Calculated properties

r2SCAN run on a-In–Ga–Zn–O with cation ratio In:Ga:Zn = 1:1:2, O atom (bonded to 3 Zn; to 1 In and 3 Zn without the defect; 3.37 Å from the defect) at an O vacancy (charge 0; the missing O was bonded to 1 Ga and 3 Zn; nearest metals Ga at 1.4 Å, Zn at 1.7 Å, Zn at 1.7 Å, Zn at 2.3 Å and Zn at 3.3 Å) (remark: not checked against measurements; a learned potential made the glass; with the core hole its sign may differ) finished: initial-state O 1s binding-energy shift (relative to its element's mean in the defect-free film) = -0.39 eV, initial-state O 1s binding-energy shift (relative to the same atom without the defect) = -0.11 eV
harmonic transition-state theory on RPBE//rev-vdW-DF2 run on the reaction HCOOH* → HCOO* + H* on Mo(110) precovered with 4.5 N(CH3)2 per nm², 1.12 nm² cell (remark: the layer rearranges into a higher form than its reference, and a lower one may exist; the barrier may be too high, as the path starts above the reactants' lowest state; the reactant is unbound in this method, so this means little) finished: log10 of the forward rate constant in s⁻¹ (200 °C) = 11.9, log10 of the forward rate constant in s⁻¹ (300 °C) = 12.2, log10 of the forward rate constant in s⁻¹ (400 °C) = 12.4
PBE0-D3(BJ) on r2SCAN+rVV10 geometries run on a-SiOₓ (x = 1.5, Si₄₄O₆₆ model), reaction Si-O + HCl → Si-Cl + H-O of one molecule with one Si-O bond, attack on Si bonded to 2 O and 2 Si, at one 1.66 Å bond chosen for a low-energy TS, the leaving O linking 2 Si at 145° (remark: the same calculation in r2SCAN+rVV10 missed its lab check on reaction energies; the glass is a bond-switching model) finished: reaction energy (from the free gas and the empty glass, negative if favourable) = -0.08 eV
PBEsol run on amorphous SiO₂ slab bearing 4.1 OH per square nanometer of surface, band of the umbrella of CH3 bonded to Si (2 modes per cell) at the reacting site after the step O-H* + SiMe3(OEt) → O-SiMe2(OEt)* + CH4, lateral cell size 1.5 nm² (remark: not checked against measurements; one small patch, and a learned potential made the glass; the product may have lower forms; rough, from few k-points) finished: infrared intensity (per cell, summed over both in-plane directions) = 67 km/mol